First-principles data

Task: estimate the SCAN+rVV10 result for the (010) surface of CdSiPAs in Cc, no. 9 (12.2 Å film).
Answer: ionization energy 5.49 eV